First-principles data

Calculations on a N_C center in 4H-SiC (4H polytype, hexagonal (h) C site, charge +1, no free-carrier scattering, averaged over directions) with PBEsol (partly with r2SCAN force constants) + T-matrix and Boltzmann transport (remark: the same calculation in r2SCAN missed its lab check on dopants that give free carriers; the defect's scattering is probably a little low) yield a lattice thermal conductivity at 300 K (1e17 defects/cm³) of 425 W/(m K), a lattice thermal conductivity at 300 K (1e18 defects/cm³) of 425 W/(m K), a lattice thermal conductivity at 300 K (1e19 defects/cm³) of 424 W/(m K), a lattice thermal conductivity at 300 K (1e20 defects/cm³) of 411 W/(m K) and a lattice thermal conductivity at 300 K (1e21 defects/cm³) of 340 W/(m K).